Relaxed structures from a DFT study of the etch step (*O)3Si(OCH3) + H2O(g) → (*O)2Si(OCH3)(OH) + *OH (H2O breaking the Si-O back bond) on α-cristobalite SiO2(101) with 4.9 OCH3 per nm²

They can include metastable forms, forms that only their symmetry keeps from distorting, and reference structures, such as a clean host or a free molecule. Many lattices were held, and may come from another functional. Learned potentials proposed many of the starting structures, and made any amorphous part.

A slab (8 C, 34 H, 65 O and 32 Si atoms), relaxed in r2SCAN+rVV10 with the first 40 atoms held:
139
Lattice="12.8567 0 0 -2.0524 12.6918 0 0 0 25" pbc="T T F"
H 7.08 2.814 6
H 3.353 5.987 6
H -0.375 9.16 6
H 8.755 12.333 6
H 1.73 0.184 6.474
H 10.859 3.357 6.474
H 7.132 6.53 6.474
H 3.405 9.703 6.474
O 5.86 1.102 7.332
O 2.133 4.275 7.332
O 11.262 7.448 7.332
O 7.535 10.621 7.332
Si 6.589 2.542 7.355
Si 2.862 5.715 7.355
Si -0.866 8.888 7.355
Si 8.264 12.061 7.355
Si 2.254 0.295 7.843
O 9.267 0.518 7.774
Si 11.383 3.467 7.843
O 5.539 3.691 7.774
Si 7.656 6.64 7.843
O 1.812 6.864 7.774
Si 3.929 9.813 7.843
O 10.941 10.037 7.774
O 0 2.816 7.898
O 9.129 5.989 7.898
O 5.402 9.162 7.898
O 1.675 12.335 7.898
Si 5.232 0.017 8.345
O 2.383 1.84 8.29
Si 1.505 3.19 8.345
O 11.512 5.013 8.29
Si 10.634 6.363 8.345
O 7.785 8.186 8.29
Si 6.907 9.536 8.345
O 4.058 11.358 8.29
O 7.806 2.577 8.414
O 4.078 5.75 8.414
O 0.351 8.923 8.414
O 9.481 12.096 8.414
Si 9.104 1.719 8.844
Si 5.376 4.891 8.842
Si 1.651 8.065 8.849
Si 10.778 11.239 8.842
O 10.408 2.674 8.867
O 6.679 5.848 8.868
O 2.954 9.021 8.867
O -0.772 12.191 8.869
O 5.266 0.648 9.835
O 1.54 3.83 9.829
O 10.667 7.002 9.829
O 6.934 10.159 9.837
O 8.906 1.119 10.328
O 5.173 4.272 10.318
O 1.462 7.474 10.338
O 10.555 10.646 10.325
Si 4.71 0.382 11.327
O 0.214 2.125 11.281
Si 0.969 3.555 11.313
O 9.304 5.319 11.279
Si 10.088 6.733 11.311
O 5.59 8.498 11.347
Si 6.373 9.913 11.329
O 1.93 11.632 11.328
O 3.67 1.544 11.738
O -0.067 4.717 11.728
O 9.069 7.913 11.723
O 5.36 11.101 11.733
Si 9.527 1.297 11.809
Si 5.788 4.438 11.802
Si 2.049 7.635 11.839
Si -1.675 10.804 11.804
O 10.99 0.623 11.899
O 7.254 3.77 11.898
O 3.523 6.98 11.946
O -0.209 10.132 11.86
O 9.673 2.858 12.202
O 5.937 6.002 12.181
O -1.523 12.356 12.233
Si 12.506 1.02 12.311
Si 8.766 4.193 12.3
Si 5.05 7.342 12.332
O 2.175 9.189 12.263
Si 1.288 10.539 12.325
O 5.919 0.436 12.4
O 2.178 3.586 12.383
O 11.292 6.748 12.386
O 7.586 9.946 12.396
O 8.538 0.553 12.846
Si 3.482 2.741 12.816
O 4.796 3.693 12.835
Si -0.258 5.905 12.817
O 1.053 6.856 12.84
Si 8.891 9.096 12.817
O 10.205 10.045 12.842
Si 5.179 12.29 12.82
O -0.259 1.653 13.798
O 8.861 4.814 13.793
O 1.286 11.2 13.805
O 5.185 7.873 13.866
O 3.21 2.206 14.316
O -0.537 5.358 14.31
O 8.629 8.547 14.313
O 4.929 11.734 14.321
H 0.761 3.783 14.74
H 9.847 6.905 14.723
H -0.537 10.698 14.679
H 4.37 0.535 14.762
H 6.673 6.73 14.769
H 3.892 8.923 14.792
H 6.248 10.177 14.765
H 10.032 3.512 14.912
C 5.64 7.04 14.944
C 0.537 10.642 14.888
H 1.063 0.61 15.005
C 0.007 0.893 14.972
C 9.065 4.021 14.96
H 5 6.158 15.048
H 3.41 10.334 15.022
H 10.19 12.682 15.017
C 4.208 1.559 15.108
H 5.156 2.106 15.07
H 8.267 3.279 15.079
C 0.47 4.762 15.131
C 9.641 7.911 15.097
H 10.569 8.493 15.086
H 0.837 9.608 15.077
C 5.984 11.176 15.12
H 6.869 11.818 15.088
H 1.353 5.407 15.191
O 3.35 9.447 15.401
H -0.221 1.522 15.835
H 9.057 4.693 15.821
H 0.758 11.233 15.779
H 5.582 7.637 15.855
H 3.85 1.542 16.139
H 0.049 4.642 16.131
H 9.273 7.851 16.123
H 5.615 11.105 16.143

A slab (8 C, 34 H, 65 O and 32 Si atoms), relaxed in r2SCAN+rVV10 with the first 40 atoms held:
139
Lattice="12.8567 0 0 -2.0524 12.6918 0 0 0 25" pbc="T T F"
H 7.08 2.814 6
H 3.353 5.987 6
H -0.375 9.16 6
H 8.755 12.333 6
H 1.73 0.184 6.474
H 10.859 3.357 6.474
H 7.132 6.53 6.474
H 3.405 9.703 6.474
O 5.86 1.102 7.332
O 2.133 4.275 7.332
O 11.262 7.448 7.332
O 7.535 10.621 7.332
Si 6.589 2.542 7.355
Si 2.862 5.715 7.355
Si -0.866 8.888 7.355
Si 8.264 12.061 7.355
Si 2.254 0.295 7.843
O 9.267 0.518 7.774
Si 11.383 3.467 7.843
O 5.539 3.691 7.774
Si 7.656 6.64 7.843
O 1.812 6.864 7.774
Si 3.929 9.813 7.843
O 10.941 10.037 7.774
O 0 2.816 7.898
O 9.129 5.989 7.898
O 5.402 9.162 7.898
O 1.675 12.335 7.898
Si 5.232 0.017 8.345
O 2.383 1.84 8.29
Si 1.505 3.19 8.345
O 11.512 5.013 8.29
Si 10.634 6.363 8.345
O 7.785 8.186 8.29
Si 6.907 9.536 8.345
O 4.058 11.358 8.29
O 7.806 2.577 8.414
O 4.078 5.75 8.414
O 0.351 8.923 8.414
O 9.481 12.096 8.414
Si 1.649 8.065 8.839
Si 10.783 11.24 8.844
Si 9.101 1.717 8.854
O 10.41 2.669 8.868
Si 5.377 4.892 8.852
O 6.685 5.839 8.867
O 2.952 9.02 8.868
O -0.771 12.197 8.868
O 5.247 0.667 9.827
O 1.51 3.835 9.823
O 10.67 6.999 9.831
O 6.952 10.168 9.826
O 8.879 1.147 10.348
O 5.168 4.314 10.35
O 1.427 7.458 10.316
O 10.63 10.643 10.337
O 5.806 8.238 11.181
Si 4.695 0.478 11.323
O 0.151 2.146 11.291
Si 0.913 3.574 11.296
O 9.362 5.27 11.27
Si 10.096 6.717 11.312
Si 6.365 9.768 11.275
O 2.048 11.675 11.457
O 5.148 10.766 11.618
O 3.519 1.54 11.658
O -0.12 4.74 11.704
O 9.058 7.877 11.726
O 3.547 6.967 11.827
Si 2.069 7.605 11.789
Si -1.665 10.833 11.84
O 10.924 0.616 11.939
Si 9.453 1.276 11.852
O 7.228 3.767 11.93
Si 5.741 4.396 11.861
O -0.162 10.248 12.005
O 2.194 9.158 12.216
Si 12.436 1.045 12.321
O 9.592 2.828 12.305
Si 8.742 4.206 12.316
Si 5.066 7.314 12.279
O -1.582 12.39 12.262
O 5.872 0.801 12.379
O 2.128 3.636 12.356
O 5.856 5.913 12.403
O 11.304 6.784 12.389
O 7.551 9.896 12.376
Si 1.384 10.538 12.372
H 4.918 10.785 12.566
Si 3.379 2.711 12.778
O 4.744 3.579 12.838
Si -0.253 5.923 12.804
O 1.09 6.837 12.82
Si 8.872 9.079 12.801
O 10.197 10.026 12.822
O 8.483 0.473 12.868
Si 6.99 0.453 13.474
O 8.828 4.966 13.743
O 5.087 8.115 13.686
O 12.535 1.7 13.801
O 1.575 11.054 13.919
O 4.64 11.655 14.104
O 2.982 2.154 14.241
H 3.699 11.45 14.235
O -0.507 5.389 14.308
O 8.636 8.542 14.309
O 6.887 1.565 14.659
H 0.712 3.753 14.731
H 9.951 6.983 14.742
H 7.372 4.068 14.929
H 6.365 6.993 14.885
H -0.094 10.238 14.865
H 0.409 0.196 15.033
H 11.491 0.39 15.043
H 4.141 0.594 14.965
C 12.448 0.924 14.986
C 8.403 4.433 14.984
C 5.453 7.592 14.957
H 1.405 9.281 15.01
C 0.993 10.296 14.983
C 0.504 4.762 15.095
H 1.432 5.346 15.08
C 9.674 7.977 15.104
H 10.565 8.616 15.1
C 3.79 1.591 15.256
H 9.056 3.609 15.292
H 4.644 6.98 15.369
H 4.655 2.223 15.47
H 5.642 8.438 15.619
H 8.467 5.23 15.729
H 8.574 1.219 15.838
H 12.528 1.603 15.837
C 7.487 1.328 15.926
H 1.222 10.805 15.922
H 0.135 4.71 16.122
H 9.301 7.902 16.129
H 3.173 1.495 16.153
H 7.081 0.424 16.391
H 7.273 2.187 16.567

A slab (8 C, 34 H, 65 O and 32 Si atoms), relaxed in r2SCAN+rVV10 with the first 40 atoms held:
139
Lattice="12.8567 0 0 -2.0524 12.6918 0 0 0 25" pbc="T T F"
H 7.08 2.814 6
H 3.353 5.987 6
H -0.375 9.16 6
H 8.755 12.333 6
H 1.73 0.184 6.474
H 10.859 3.357 6.474
H 7.132 6.53 6.474
H 3.405 9.703 6.474
O 5.86 1.102 7.332
O 2.133 4.275 7.332
O 11.262 7.448 7.332
O 7.535 10.621 7.332
Si 6.589 2.542 7.355
Si 2.862 5.715 7.355
Si -0.866 8.888 7.355
Si 8.264 12.061 7.355
Si 2.254 0.295 7.843
O 9.267 0.518 7.774
Si 11.383 3.467 7.843
O 5.539 3.691 7.774
Si 7.656 6.64 7.843
O 1.812 6.864 7.774
Si 3.929 9.813 7.843
O 10.941 10.037 7.774
O 0 2.816 7.898
O 9.129 5.989 7.898
O 5.402 9.162 7.898
O 1.675 12.335 7.898
Si 5.232 0.017 8.345
O 2.383 1.84 8.29
Si 1.505 3.19 8.345
O 11.512 5.013 8.29
Si 10.634 6.363 8.345
O 7.785 8.186 8.29
Si 6.907 9.536 8.345
O 4.058 11.358 8.29
O 7.806 2.577 8.414
O 4.078 5.75 8.414
O 0.351 8.923 8.414
O 9.481 12.096 8.414
Si 9.104 1.719 8.843
Si 5.377 4.891 8.843
Si 1.651 8.065 8.849
Si 10.778 11.238 8.842
O 10.408 2.674 8.867
O 6.679 5.849 8.867
O 2.954 9.021 8.866
O -0.773 12.191 8.869
O 5.267 0.651 9.833
O 1.535 3.829 9.83
O 10.667 7.004 9.828
O 6.93 10.164 9.835
O 8.906 1.116 10.326
O 5.184 4.272 10.32
O 1.467 7.471 10.338
O 10.556 10.64 10.323
Si 4.71 0.397 11.326
O 0.208 2.142 11.305
Si 0.969 3.569 11.318
O 9.307 5.334 11.295
Si 10.091 6.748 11.313
Si 6.373 9.929 11.33
O 1.924 11.651 11.335
O 5.591 8.515 11.359
O 3.675 1.566 11.728
O -0.061 4.739 11.729
O 9.072 7.93 11.719
O 5.362 11.119 11.734
Si 9.534 1.302 11.804
Si 5.798 4.448 11.804
Si 2.058 7.644 11.835
Si -1.669 10.805 11.799
O 10.994 0.622 11.893
O 7.265 3.781 11.913
O 3.53 6.986 11.947
O -0.204 10.132 11.854
O 9.688 2.864 12.185
O 5.946 6.014 12.174
O 2.189 9.201 12.245
O -1.513 12.361 12.212
Si 12.507 1.016 12.316
Si 8.781 4.196 12.31
Si 5.056 7.35 12.336
Si 1.292 10.544 12.322
O 5.919 0.452 12.4
O 2.183 3.605 12.384
O 11.299 6.772 12.385
O 7.594 9.97 12.389
O 8.541 0.571 12.847
Si 3.487 2.759 12.812
O 4.802 3.709 12.837
Si -0.253 5.927 12.817
O 1.06 6.876 12.844
Si 8.892 9.112 12.813
O 10.212 10.055 12.845
Si 5.18 12.308 12.82
O 12.592 1.612 13.82
O 8.891 4.793 13.812
O 1.285 11.186 13.81
O 5.192 7.871 13.872
O 3.215 2.217 14.31
O -0.537 5.38 14.31
O 8.613 8.564 14.306
O 4.932 11.756 14.323
H 0.72 3.771 14.731
H 9.809 6.911 14.733
H -0.522 10.588 14.662
H 4.36 0.544 14.788
H 6.66 6.712 14.785
H 3.929 8.939 14.796
H 6.281 10.228 14.781
H 10.177 3.542 14.863
C 5.625 7.022 14.947
C 0.551 10.593 14.886
H 1.146 0.61 14.961
C 0.074 0.824 14.96
H 5.168 2.114 15.047
C 9.186 3.995 14.957
H 4.982 6.139 15.026
H 3.422 10.343 15.02
H 10.318 12.574 14.979
C 4.214 1.579 15.109
H 8.435 3.208 15.093
C 0.461 4.758 15.121
C 9.606 7.918 15.106
H 10.539 8.493 15.111
H 0.907 9.578 15.082
C 5.992 11.223 15.131
H 6.862 11.885 15.104
H 1.364 5.377 15.171
O 3.377 9.457 15.402
H 9.174 4.652 15.828
H 0.726 11.199 15.777
H -0.178 1.404 15.85
H 5.551 7.605 15.866
H 3.865 1.596 16.144
H 0.047 4.654 16.126
H 9.219 7.859 16.125
H 5.615 11.146 16.151

A slab (8 C, 34 H, 65 O and 32 Si atoms), relaxed in r2SCAN+rVV10 with the first 40 atoms held:
139
Lattice="12.8567 0 0 -2.0524 12.6918 0 0 0 25" pbc="T T F"
H 7.08 2.814 6
H 3.353 5.987 6
H -0.375 9.16 6
H 8.755 12.333 6
H 1.73 0.184 6.474
H 10.859 3.357 6.474
H 7.132 6.53 6.474
H 3.405 9.703 6.474
O 5.86 1.102 7.332
O 2.133 4.275 7.332
O 11.262 7.448 7.332
O 7.535 10.621 7.332
Si 6.589 2.542 7.355
Si 2.862 5.715 7.355
Si -0.866 8.888 7.355
Si 8.264 12.061 7.355
Si 2.254 0.295 7.843
O 9.267 0.518 7.774
Si 11.383 3.467 7.843
O 5.539 3.691 7.774
Si 7.656 6.64 7.843
O 1.812 6.864 7.774
Si 3.929 9.813 7.843
O 10.941 10.037 7.774
O 0 2.816 7.898
O 9.129 5.989 7.898
O 5.402 9.162 7.898
O 1.675 12.335 7.898
Si 5.232 0.017 8.345
O 2.383 1.84 8.29
Si 1.505 3.19 8.345
O 11.512 5.013 8.29
Si 10.634 6.363 8.345
O 7.785 8.186 8.29
Si 6.907 9.536 8.345
O 4.058 11.358 8.29
O 7.806 2.577 8.414
O 4.078 5.75 8.414
O 0.351 8.923 8.414
O 9.481 12.096 8.414
Si 9.102 1.719 8.843
Si 5.377 4.891 8.843
Si 1.651 8.065 8.847
Si 10.78 11.239 8.843
O 10.409 2.671 8.868
O 6.68 5.848 8.867
O 2.954 9.021 8.866
O -0.774 12.193 8.869
O 5.263 0.657 9.828
O 1.542 3.823 9.833
O 10.667 7 9.83
O 6.934 10.167 9.834
O 8.885 1.119 10.325
O 5.178 4.282 10.323
O 1.459 7.471 10.334
O 10.58 10.639 10.329
Si 4.706 0.389 11.318
O 0.229 2.134 11.318
Si 0.983 3.565 11.325
O 9.33 5.308 11.295
Si 10.098 6.732 11.316
O 5.596 8.492 11.325
Si 6.368 9.912 11.323
O 1.918 11.642 11.317
O 3.665 1.551 11.728
O -0.045 4.735 11.732
O 9.071 7.905 11.727
O 5.35 11.092 11.734
Si 9.509 1.283 11.804
Si 5.798 4.447 11.807
Si 2.062 7.642 11.827
Si -1.679 10.81 11.818
O 10.975 0.607 11.865
O 7.265 3.783 11.894
O 3.529 6.973 11.926
O -0.205 10.16 11.927
O 9.67 2.838 12.214
O 5.94 6.008 12.202
O 2.21 9.204 12.218
O -1.542 12.366 12.237
Si 12.476 1.023 12.308
Si 8.778 4.184 12.312
Si 5.05 7.35 12.326
Si 1.313 10.542 12.333
O 5.924 0.449 12.378
O 2.192 3.591 12.398
O 11.306 6.762 12.386
O 7.583 9.942 12.389
Si 3.497 2.741 12.819
O 4.81 3.692 12.836
Si -0.24 5.925 12.82
O 1.064 6.883 12.84
Si 8.883 9.09 12.817
O 10.197 10.043 12.845
Si 5.162 12.281 12.822
O 8.536 0.532 12.851
O 12.515 1.642 13.805
O 8.87 4.791 13.811
O 5.165 7.92 13.845
O 1.417 11.109 13.85
O 3.25 2.182 14.315
O -0.518 5.374 14.311
O 8.611 8.543 14.312
O 4.859 11.74 14.309
H -0.491 10.717 14.605
H 0.03 12.427 14.645
H 9.834 6.906 14.727
H 6.214 10.191 14.679
H 4.604 0.656 14.773
H 0.743 3.785 14.793
H 3.747 8.909 14.765
C 0.357 11.391 14.764
H 10.884 0.91 14.873
C 11.979 0.94 14.922
H 6.595 6.831 14.887
H 2.679 9.97 14.93
H 8.621 3.077 14.986
H 10.259 3.797 14.987
C 9.187 4.016 14.966
H 4.925 6.196 15.008
C 5.539 7.101 14.963
H 10.305 12.604 14.967
C 4.291 1.639 15.133
H 5.16 2.305 15.149
C 0.494 4.792 15.138
H 1.397 5.412 15.142
C 9.61 7.905 15.11
H 10.533 8.495 15.131
C 5.817 11.094 15.15
O 3.104 9.243 15.407
H 6.645 11.775 15.377
H 12.282 1.47 15.827
H 8.922 4.607 15.844
H 0.74 11.239 15.775
H 5.369 7.69 15.865
H 3.895 1.545 16.146
H 9.217 7.825 16.125
H 5.3 10.815 16.069
H 0.096 4.742 16.153

A slab (8 C, 34 H, 65 O and 32 Si atoms), relaxed in r2SCAN+rVV10 with the first 40 atoms held:
139
Lattice="12.8567 0 0 -2.0524 12.6918 0 0 0 25" pbc="T T F"
H 7.08 2.814 6
H 3.353 5.987 6
H -0.375 9.16 6
H 8.755 12.333 6
H 1.73 0.184 6.474
H 10.859 3.357 6.474
H 7.132 6.53 6.474
H 3.405 9.703 6.474
O 5.86 1.102 7.332
O 2.133 4.275 7.332
O 11.262 7.448 7.332
O 7.535 10.621 7.332
Si 6.589 2.542 7.355
Si 2.862 5.715 7.355
Si -0.866 8.888 7.355
Si 8.264 12.061 7.355
Si 2.254 0.295 7.843
O 9.267 0.518 7.774
Si 11.383 3.467 7.843
O 5.539 3.691 7.774
Si 7.656 6.64 7.843
O 1.812 6.864 7.774
Si 3.929 9.813 7.843
O 10.941 10.037 7.774
O 0 2.816 7.898
O 9.129 5.989 7.898
O 5.402 9.162 7.898
O 1.675 12.335 7.898
Si 5.232 0.017 8.345
O 2.383 1.84 8.29
Si 1.505 3.19 8.345
O 11.512 5.013 8.29
Si 10.634 6.363 8.345
O 7.785 8.186 8.29
Si 6.907 9.536 8.345
O 4.058 11.358 8.29
O 7.806 2.577 8.414
O 4.078 5.75 8.414
O 0.351 8.923 8.414
O 9.481 12.096 8.414
Si 9.104 1.721 8.84
Si 5.378 4.89 8.849
Si 1.65 8.063 8.842
Si 10.78 11.238 8.847
O 10.41 2.673 8.868
O 6.68 5.849 8.868
O 2.952 9.022 8.868
O -0.774 12.196 8.868
O 5.246 0.663 9.829
O 1.524 3.839 9.821
O 10.672 6.999 9.831
O 6.933 10.177 9.831
O 8.898 1.114 10.319
O 5.202 4.282 10.338
O 1.457 7.438 10.317
O 10.595 10.64 10.334
Si 4.735 0.387 11.334
Si 1.048 3.581 11.338
O 9.419 5.263 11.314
Si 10.139 6.708 11.326
O 5.665 8.439 11.296
Si 6.403 9.875 11.325
O 1.944 11.645 11.347
O 0.377 2.114 11.407
O 11.06 0.611 11.777
Si 9.577 1.252 11.777
O 3.696 1.524 11.814
Si 5.854 4.43 11.813
O -0.021 4.701 11.783
Si 2.106 7.598 11.788
O 9.087 7.851 11.762
Si -1.627 10.776 11.816
O 5.349 11.007 11.79
O 7.329 3.786 11.882
O 3.574 6.929 11.852
O -0.149 10.126 11.869
O 9.715 2.794 12.228
O 5.968 5.982 12.242
O 2.264 9.158 12.171
O 6.001 0.455 12.342
Si 12.54 0.989 12.323
O 2.333 3.718 12.306
Si 8.842 4.151 12.339
Si 5.077 7.328 12.307
Si 1.364 10.491 12.316
O -1.494 12.323 12.267
O 11.369 6.778 12.374
O 7.633 9.927 12.371
O 8.639 0.435 12.808
Si 3.529 2.773 12.834
Si -0.198 5.927 12.832
O 1.131 6.856 12.837
Si 8.922 9.066 12.822
O 10.255 9.988 12.835
Si 5.219 12.263 12.8
O 4.918 3.622 12.863
O 12.48 1.572 13.835
O 8.938 4.748 13.836
O 5.135 7.946 13.804
O 1.448 11.022 13.842
O 3.114 2.333 14.322
H 6.219 2.535 14.252
O -0.477 5.42 14.339
O 8.628 8.556 14.326
O 4.891 11.833 14.332
H 4.22 0.566 14.541
H 10.403 3.581 14.747
H 0.592 3.659 14.679
H 9.841 6.894 14.673
H 6.038 10.12 14.671
H 10.773 0.807 14.753
H 2.795 9.727 14.765
C 11.859 0.849 14.894
H 6.637 1.219 14.913
H 6.431 6.791 14.949
O 6.714 2.178 15.001
C 9.437 4.038 14.977
H 4.716 6.299 15.026
C 5.399 7.154 14.963
C 1.841 10.228 14.957
H 10.199 12.52 14.961
C 3.59 1.25 15.114
C 0.485 4.669 15.085
H 1.461 5.164 15.077
C 9.604 7.866 15.111
C 5.817 11.087 15.13
H 10.523 8.457 15.196
H 1.078 9.477 15.19
H 8.717 3.28 15.29
H 6.748 11.647 15.264
H 2.724 0.689 15.476
H 12.074 1.375 15.827
H 9.579 4.77 15.775
H 5.252 7.79 15.838
H 1.956 10.896 15.814
H 4.16 1.647 15.957
H 0.126 4.609 16.114
H 9.181 7.72 16.106
H 5.352 10.926 16.104

A slab (8 C, 34 H, 65 O and 32 Si atoms), relaxed in r2SCAN+rVV10 with the first 40 atoms held:
139
Lattice="12.8567 0 0 -2.0524 12.6918 0 0 0 25" pbc="T T F"
H 7.08 2.814 6
H 3.353 5.987 6
H -0.375 9.16 6
H 8.755 12.333 6
H 1.73 0.184 6.474
H 10.859 3.357 6.474
H 7.132 6.53 6.474
H 3.405 9.703 6.474
O 5.86 1.102 7.332
O 2.133 4.275 7.332
O 11.262 7.448 7.332
O 7.535 10.621 7.332
Si 6.589 2.542 7.355
Si 2.862 5.715 7.355
Si -0.866 8.888 7.355
Si 8.264 12.061 7.355
Si 2.254 0.295 7.843
O 9.267 0.518 7.774
Si 11.383 3.467 7.843
O 5.539 3.691 7.774
Si 7.656 6.64 7.843
O 1.812 6.864 7.774
Si 3.929 9.813 7.843
O 10.941 10.037 7.774
O 0 2.816 7.898
O 9.129 5.989 7.898
O 5.402 9.162 7.898
O 1.675 12.335 7.898
Si 5.232 0.017 8.345
O 2.383 1.84 8.29
Si 1.505 3.19 8.345
O 11.512 5.013 8.29
Si 10.634 6.363 8.345
O 7.785 8.186 8.29
Si 6.907 9.536 8.345
O 4.058 11.358 8.29
O 7.806 2.577 8.414
O 4.078 5.75 8.414
O 0.351 8.923 8.414
O 9.481 12.096 8.414
Si 9.106 1.72 8.844
Si 5.376 4.891 8.844
Si 1.65 8.065 8.845
Si 10.779 11.237 8.844
O 10.408 2.676 8.867
O 6.679 5.848 8.867
O 2.953 9.022 8.868
O -0.774 12.193 8.867
O 5.267 0.651 9.833
O 1.531 3.831 9.828
O 10.665 7.002 9.829
O 6.922 10.172 9.833
O 8.919 1.117 10.329
O 5.172 4.277 10.321
O 1.458 7.462 10.329
O 10.58 10.631 10.325
Si 4.693 0.398 11.32
O 0.199 2.149 11.308
Si 0.963 3.574 11.316
O 9.322 5.323 11.303
Si 10.095 6.743 11.316
O 5.602 8.489 11.331
Si 6.371 9.909 11.326
O 1.878 11.665 11.311
O 3.666 1.571 11.726
O -0.062 4.748 11.728
O 9.071 7.92 11.725
Si 9.53 1.3 11.816
Si 5.792 4.442 11.805
Si 2.067 7.63 11.817
Si -1.66 10.802 11.81
O 5.341 11.076 11.761
O 10.993 0.627 11.93
O 7.258 3.771 11.89
O 3.533 6.962 11.919
O -0.194 10.131 11.902
O 9.671 2.858 12.211
O 5.945 6.004 12.19
O 2.215 9.191 12.214
O -1.509 12.363 12.2
Si 12.515 1.019 12.324
Si 8.765 4.195 12.313
Si 5.053 7.343 12.326
Si 1.32 10.533 12.314
O 5.904 0.435 12.395
O 2.18 3.616 12.377
O 11.306 6.784 12.384
O 7.592 9.96 12.381
O 8.528 0.547 12.835
Si 3.476 2.762 12.812
O 4.799 3.701 12.841
Si -0.248 5.936 12.817
O 1.068 6.885 12.843
Si 8.892 9.107 12.814
O 10.209 10.052 12.844
Si 5.165 12.293 12.811
O -0.209 1.613 13.824
O 8.844 4.813 13.805
O 5.168 7.906 13.842
O 1.417 11.136 13.817
O 3.184 2.216 14.304
O -0.525 5.396 14.313
O 8.607 8.564 14.309
O 4.918 11.781 14.34
H 5.968 9.989 14.563
H 0.684 3.746 14.715
H 9.772 6.877 14.69
H 0.959 0.207 14.818
H 4.377 0.571 14.755
H 6.455 6.574 14.794
C 0.068 0.823 14.976
H 9.797 3.388 14.984
C 8.892 4.001 14.981
C 5.504 7.088 14.962
H 0.757 9.563 15.024
H 2.525 9.805 14.966
C 1.555 10.313 14.971
C 5.9 10.977 15.019
H 6.88 11.464 14.997
C 4.187 1.59 15.106
H 5.121 2.158 15.093
H 8.016 3.35 15.059
C 0.467 4.743 15.106
H 1.393 5.328 15.133
C 9.59 7.877 15.089
H 10.532 8.435 15.108
H 12.073 0.179 15.221
H 4.719 6.349 15.157
H 7.06 0.554 15.581
H 0.25 1.505 15.808
H 8.914 4.672 15.843
H 5.601 7.742 15.83
H 1.49 10.959 15.849
H 3.811 1.553 16.132
H 0.07 4.657 16.12
H 9.203 7.797 16.107
H 5.575 10.878 16.056
O 7.282 1.226 16.248
H 6.85 0.924 17.051

A slab (8 C, 34 H, 65 O and 32 Si atoms), relaxed in r2SCAN+rVV10 with the first 40 atoms held:
139
Lattice="12.8567 0 0 -2.0524 12.6918 0 0 0 25" pbc="T T F"
H 7.08 2.814 6
H 3.353 5.987 6
H -0.375 9.16 6
H 8.755 12.333 6
H 1.73 0.184 6.474
H 10.859 3.357 6.474
H 7.132 6.53 6.474
H 3.405 9.703 6.474
O 5.86 1.102 7.332
O 2.133 4.275 7.332
O 11.262 7.448 7.332
O 7.535 10.621 7.332
Si 6.589 2.542 7.355
Si 2.862 5.715 7.355
Si -0.866 8.888 7.355
Si 8.264 12.061 7.355
Si 2.254 0.295 7.843
O 9.267 0.518 7.774
Si 11.383 3.467 7.843
O 5.539 3.691 7.774
Si 7.656 6.64 7.843
O 1.812 6.864 7.774
Si 3.929 9.813 7.843
O 10.941 10.037 7.774
O 0 2.816 7.898
O 9.129 5.989 7.898
O 5.402 9.162 7.898
O 1.675 12.335 7.898
Si 5.232 0.017 8.345
O 2.383 1.84 8.29
Si 1.505 3.19 8.345
O 11.512 5.013 8.29
Si 10.634 6.363 8.345
O 7.785 8.186 8.29
Si 6.907 9.536 8.345
O 4.058 11.358 8.29
O 7.806 2.577 8.414
O 4.078 5.75 8.414
O 0.351 8.923 8.414
O 9.481 12.096 8.414
Si 9.102 1.717 8.848
Si 1.65 8.065 8.847
Si 10.779 11.24 8.84
O 10.407 2.672 8.866
Si 5.378 4.889 8.853
O 6.681 5.844 8.865
O 2.954 9.028 8.877
O -0.77 12.191 8.868
O 5.259 0.637 9.842
O 1.523 3.843 9.819
O 10.663 7.004 9.829
O 6.937 10.164 9.83
O 8.886 1.108 10.323
O 5.183 4.294 10.343
O 1.457 7.475 10.336
O 10.58 10.64 10.322
O 5.763 8.256 11.187
O 0.213 2.119 11.277
Si 0.958 3.552 11.301
O 9.318 5.303 11.274
Si 10.087 6.726 11.312
Si 6.366 9.762 11.285
Si 4.771 0.416 11.366
H 4.28 10.558 11.387
O 2.143 11.589 11.451
O 3.591 1.455 11.746
O -0.084 4.704 11.732
O 9.064 7.9 11.733
O 5.158 10.757 11.737
O 10.988 0.596 11.847
Si 9.516 1.261 11.803
Si 5.782 4.369 11.848
Si 2.07 7.603 11.827
O -0.156 10.194 11.846
Si -1.654 10.81 11.801
O 7.269 3.747 11.904
O 3.551 6.967 11.887
O 9.679 2.829 12.189
O -1.524 12.36 12.236
Si 12.485 1.011 12.293
O 2.192 3.597 12.338
Si 8.785 4.17 12.3
Si 5.085 7.292 12.3
O 2.193 9.151 12.284
O 5.99 0.664 12.377
O 5.887 5.897 12.362
O 11.307 6.76 12.375
O 7.555 9.933 12.363
Si 1.342 10.526 12.367
Si 3.432 2.679 12.807
O 4.796 3.55 12.83
Si -0.257 5.9 12.81
O 1.08 6.821 12.832
Si 8.875 9.107 12.802
O 10.215 10.032 12.819
O 8.582 0.487 12.852
Si 7.107 0.394 13.516
O 5.194 8.074 13.713
O 12.544 1.641 13.786
O 8.923 4.818 13.775
H 4.964 10.902 13.811
O 1.318 11.126 13.87
O 3.025 2.182 14.288
O -0.536 5.373 14.312
O 8.603 8.581 14.304
O 4.849 11.704 14.336
O 6.954 1.587 14.616
H 0.688 3.718 14.657
H 9.89 6.977 14.654
H 9.59 3.116 14.783
H -0.426 10.455 14.791
H 4.213 0.566 14.862
H 6.345 6.786 14.876
C 0.66 10.465 14.944
H 12.01 0.054 15.036
H 0.9 0.431 14.957
C -0.107 0.86 14.958
C 9.191 4.117 14.981
C 5.504 7.479 14.971
C 0.453 4.694 15.088
C 9.594 7.931 15.098
H 1.015 9.433 15.052
C 3.843 1.522 15.246
H 1.371 5.289 15.156
H 10.48 8.566 15.211
H 4.632 6.947 15.369
H 4.691 2.151 15.524
H 9.937 4.685 15.543
H 8.272 4.027 15.566
H 5.783 8.282 15.654
H -0.212 1.523 15.82
H 0.885 11.014 15.861
C 7.277 1.388 15.984
H 8.355 1.24 16.123
H 3.223 1.335 16.128
H 0.043 4.557 16.092
H 9.158 7.75 16.083
H 6.752 0.519 16.392
H 6.974 2.281 16.536
